Computed values

With r2SCAN+rVV10, we obtain for tetragonal Ba2HfO4 (I4/mmm) a bulk modulus of 124 GPa.

Calculations on orthorhombic LuGaO3 with r²SCAN yield a mean atomic volume of 11 A^3/atom.

Calculations on orthorhombic HfRuGe2 (Pbam) with r²SCAN yield an enthalpy of formation of -0.6 eV per atom.

Calculations on tetragonal protactinium dicarbide (I4/mmm) with r2SCAN+rVV10 yield an enthalpy of formation of -0.4 eV per atom.

Calculations on interstitial Co in ZrTi4N (C2/c) with r²SCAN yield a binding energy for single-Co insertion of -0.90 eV, a relaxation volume of one Co interstitial of 13.2 Å^3 and a Co-induced change in net cell magnetic moment (one atom added) of 0.00 Bohr magnetons.

Calculations on orthorhombic Ti3ZnO (Cmcm) with r²SCAN yield a shear elastic modulus of 98 GPa and an elastic modulus (E) of 245 GPa.

With G₀W₀@r2SCAN, we obtain for pyrochlore Y2Ge2O7 (Fd-3m) a theoretical Eg^QP (G₀W₀) of 5.94 eV.

With HSE06, as a correction to r2SCAN+rVV10, we obtain for hexagonal perovskite Ba5Ta4O15(0001) surface (against: ZnO) an ionisation potential at the HSE06 level of 5.85 eV and a depth of the HSE06 conduction band minimum below the vacuum level of 1.33 eV.

Calculations on orthorhombic KGeO(AsO4) (Cmce) with r²SCAN yield a calculated density of 4.55 g cm⁻³ and an energy of cohesion of 4.43 eV per atom.

With r²SCAN, we obtain for orthorhombic Co2MnGe (Cmcm) a shear elastic modulus of 103 GPa and an elastic modulus (E) of 264 GPa.

With r²SCAN, we obtain for orthorhombic beryllium silicon nitride (Pna2_1) a bulk modulus of 236 GPa.

With RPBE, we obtain for orthorhombic TiCuAl(100) surface (Amm2) a RPBE adsorption energy of H of -0.49 eV, a RPBE adsorption energy of S of -2.53 eV and a DFT-RPBE ΔΔE_ads(H − S) of 2.03 eV.

With r²SCAN, we obtain for orthorhombic Pt5In2(130) surface (Cccm) a vacuum work function of 5.0 eV.

Calculations on the Fe interstitial in rhombohedral As2Te2Se (R-3m) with r2SCAN+rVV10, against HSE06's band edges (remark: relaxed again to a volume 8% larger than its try's) yield a donor ionisation energy (EC − ED) of 0.13 eV, an acceptor ionization energy of 0.69 eV and a depth of the deepest CTL from the closest band edge of 0.25 eV.

With r2SCAN+U, we obtain for monoclinic La3Cu28GeO48 (Cm) an enthalpy of formation of -0.9 eV per atom.

With r²SCAN, we obtain for the (101) surface of TmPd2Si (Pnma) a vacuum work function of 3.3 eV.